Simulation summary

According to DFT (r2SCAN), Mg6Ga3Si2Ge in No. 5 has a density of states within about 0.4 eV of the Fermi energy of 0.180 states/eV per atom, an isotropic shear modulus μ (Hill approximation) of 39.18 GPa, a Young's modulus (Voigt–Reuss–Hill average) of 97.04 GPa, a maximum zone-centre vibrational frequency of the computational cell of 339.5 cm⁻¹, an E_mix (ref. Mg2GaSi and Mg2GaGe, both Amm2) of 0.188 meV atom⁻¹ and a νH of 0.238. At the DFT (r2SCAN) level, AlGaP2O8 in C2 shows a mean electronic dielectric constant ε∞ of 2.300 and a directionally averaged long-wavelength refractive index of 1.517. At the r2SCAN+D4 level, RbO2Cl in No. 63 shows a computed VBM–CBM gap of 2.84 eV. At the GFN1-xTB (tight binding) level, Pb6CdSe7 in No. 139 shows a bulk modulus B of 81 GPa. At the PBEsol+SOC level, CrAu2 in No. 69 shows a net magnetization of 0.00 μ_B/atom. In the lab, unstrained SiC (cubic, F-43m) shows a smallest direct gap of 6.0 eV (300 K). According to DFT (r2SCAN), carborundum in No. 136 (+1.6% biaxial strain in the (001) plane) has a computed smallest direct gap of 3.504 eV. At the PET-OMAD-S (machine-learned potential) level, Na2Ga2S3Se in No. 5 shows a lowest ω_opt(Γ) (< 0 if imaginary) of 65.12 cm⁻¹. According to PET-OMAD-S (machine-learned potential), cadmium aluminum oxide in No. 111 has a bulk modulus B of 110 GPa. At the r2SCAN+D3(BJ) level, W4S3Se5 in No. 156 shows a volume per atom of 19.5 Å3/atom. At the DFT (PBEsol) level, LiYS2 in I-42d shows an isotropic shear modulus μ (Hill approximation) of 5.06 GPa, a Young's modulus (Voigt–Reuss–Hill average) of 14.46 GPa, a C11 of 32.79 GPa, a C12 of 32.04 GPa and a C13 of 32.15 GPa. At the vdW-DF-C09 level, SrCaO2 in No. 166 shows a lowest ω_opt(Γ) (< 0 if imaginary) of 148.6 cm⁻¹. At the DFT (LDA) level, strontium dioxide in No. 205 shows a static relative permittivity of 14.1. According to DD-RSH-CAM, aluminium tetraoxycarbide in No. 36 (+2% uniaxial strain along [010], other dimensions held) has a computed smallest direct gap of 6.734 eV. According to HSE06+D3, phosphorus(III) fluoride in No. 40 has a computed VBM–CBM gap of 7.28 eV. At the hybrid DFT (HSE06) level, Zn7Se2S4Te in Cm shows a maximum zone-centre vibrational frequency of the computational cell of 324.5 cm⁻¹ and an E_mix (ref. Zn7Se6Te and Zn7S6Te, both Imm2) of 5.337 meV atom⁻¹. According to GAM, Be2STe in No. 122 (+1.2% biaxial strain in the (001) plane) has a total energy per atom referenced to zero strain of 1.907 meV atom⁻¹ and a half-trace of the in-plane stress tensor (compression negative) of 1.432 GPa.